Simulation summary

Q: What does PBE+D3 give for CaGeSi in R3m?
A: The ΔH<sub>f</sub> is -0.45 eV per atom.

Task: estimate the DFT-PBEsol result for Ti<sub>3</sub>WSi<sub>4</sub> in Pm.
Answer: average volume per atom 14.3 Å³/atom

Q: What does DFT-PBEsol give for ordered Sn<sub>0.5</sub>Ge<sub>0.5</sub> in Imm2 (+3.6% strain along the [010] axis, no transverse cell relaxation)?
A: The density of electronic states g(E) within roughly 0.2 eV on either side of the Fermi level is 0.113 states/eV per atom, the strain energy is 9.615 meV per atom and the σ (uniaxial, tension positive) is 3.005 GPa.

Q: What does PBE+D3(BJ) give for Bi<sub>2</sub>Te<sub>3</sub> in R-3m (-0.75% (0001) biaxial strain)?
A: The relative change in the (0001) interplanar spacing is 0.843 %.